Computed values

[transition-state theory on HSE06-D3(BJ)//r²SCAN+rVV10] α-cristobalite SiO2(101) with 4.9 single silanols per nm², reaction O-H* + Si(OEt)4 + H2O → O-Si(OEt)3* + EtOH + H2O (first ligand exchange), 1.63 nm² cell (remark: r2SCAN+rVV10 missed its lab check on barriers; a higher saddle may lie on the way): base-10 logarithm of the forward reaction rate constant (s⁻¹) from the adsorbed complex at 100 °C = -5.4, base-10 logarithm of the forward reaction rate constant (s⁻¹) from the adsorbed complex at 200 °C = -1.8, base-10 logarithm of the forward reaction rate constant (s⁻¹) from the adsorbed complex at 300 °C = 0.5, base-10 logarithm of the forward reaction rate constant (s⁻¹) from the adsorbed complex at 400 °C = 2.2